Crystal & Symmetry & System & Method & Remark & Electron affinity [eV] \\
\hline
tetragonal Ba$_3$GeO$_5$(101) surface & No. 130 & top layer a half-occupied layer of O, then O, O, Ba$_2$O, O, Ba$_2$Ge$_2$, O, Ba$_2$O, O, O, 2 O and O, from the bulk band edges & r²SCAN & - & 0.65 \\
rhombohedral Sr$_3$V$_2$O$_8$(01$\bar{1}$5) surface & No. 166 & top layer O, then 2 O, from the bulk band edges & r²SCAN & - & 2.71 \\
orthorhombic perovskite KCdF$_3$(100) surface & - & top layer 2 F, then K, from the bulk band edges & r²SCAN & - & 3.64 \\
tetragonal Zn$_3$P$_2$S$_8$(111) surface & No. 118 & top layer 4 S, then 3 Zn, from the bulk band edges & HSE & - & 3.26 \\
La2Mn2O3Se2 & I4/mmm & (103) surface, ending in Se over O, from the bulk band edges & r²SCAN & - & 2.77 \\
tetragonal CdZnSn$_2$As$_4$(001) surface & No. 82 & top layer a half-occupied layer of As, then ZnSn, from the bulk band edges & r2SCAN+rVV10 & - & 4.95 \\
cubic ordered ZnSe$_{0.25}$S$_{0.75}$(110) surface & No. 215 & top layer Zn$_2$S$_2$, then Zn$_2$SeS, from the bulk band edges & HSE & - & 3.54 \\
LuYO2(O2) & Cm & (100) surface, ending in O over O and Y, from the bulk band edges & r²SCAN & - & 1.98 \\
tetragonal Al$_2$SnTe(101) surface & No. 122 & top layer a half-occupied layer of Al, then Te, from the bulk band edges & HSE & - & 3.26 \\
hexacelsian (BaAl$_2$Si$_2$O$_8$) & No. 147 & (10$\bar{1}$0) surface plane, top layer a half-occupied layer of BaO$_2$, then AlSiO, from the bulk band edges & HSE & - & 2.02 \\
CoNb2(P2O7)3 & P21/c & (010) surface, ending in O over O, half a plane of O and O, from the bulk band edges & r2SCAN+U & - & 6.72 \\
monoclinic Ba$_2$NdBiO$_6$(11$\bar{1}$) surface & No. 12 & top layer O, then NdBiO$_2$, from the bulk band edges & HSE & 4f levels left out & 2.42 \\